Computed values

Th5Si4 in P6/mmm, no. 191, (20-21) facet
functional: DFT (r2SCAN)
surface energy: 1.39 J/m2

CeHfO4 in Fd-3m, no. 227
functional: DFT (r2SCAN)
density: 8.79 g/cm³
energy above competing phases: 88 meV/atom
cohesive energy: 7.29 eV/atom

GeO2 in Pbca, no. 61
functional: r²SCAN+rVV10
bulk modulus: 235 GPa
measured: GeO2 (rutile, P42/mnm): bulk modulus 257.6 GPa (ultrasonics)

MnIrP in Pnma
functional: DFT (r2SCAN)
density: 11.21 g/cm³
energy above competing phases: 15 meV/atom
cohesive energy: 5.19 eV/atom
states at Fermi level: 0.41 per eV per atom

LiCdInI4 in Pnma, no. 62
functional: DFT (r2SCAN)
volume: 35.6 Å³/atom

Tl4In3AlS8 in P4/nbm
functional: derived from a search for surface states (r²SCAN+rVV10)
share of the crystal's semilocal gap that the face keeps: 100 %

Sc6GeTe5 in C2/m, no. 12
functional: hybrid DFT (HSE06)
calculated band gap: 0.00 eV

Cu2CdGe5S12 in I-4, no. 82, (100) facet
functional: DFT (r2SCAN)
work function: 5.84 eV

CuSbF6 in R-3, no. 148
functional: hybrid DFT (HSE06)
calculated least direct gap: 0.74 eV
calculated band gap with spin-orbit coupling: 0.72 eV

NaAgNi2V2O8 in P21/m, no. 11
functional: hybrid DFT (HSE06)
calculated least direct gap: 3.52 eV
calculated band gap with spin-orbit coupling: 3.49 eV

Ni12GaTe20Br3 in P-3m1, no. 164
functional: r²SCAN+rVV10
density: 6.85 g/cm³
energy above competing phases: 29 meV/atom
cohesive energy: 3.52 eV/atom
states at Fermi level: 0.47 per eV per atom

Cd3S2BrCl in P213, no. 198
functional: hybrid DFT (HSE06)
calculated least direct gap: 3.37 eV
calculated band gap with spin-orbit coupling: 3.26 eV

Ti6Pt7Ge3As4 in R3, compare: mixture
functional: LDA against the same mixture relaxed again
energy in LDA above the mixture of its competing phases: 87 meV per atom

KNiIn4 in Cmcm, no. 63
functional: DFT (r2SCAN)
formation energy: -0.15 eV/atom

HfZrO4 in P21/c, no. 14
functional: DFT (r2SCAN)
volume: 11.2 Å³/atom

K3AlO3 in C2/m, no. 12
functional: DFT (r2SCAN)
shear modulus: 17 GPa
Young's modulus: 47 GPa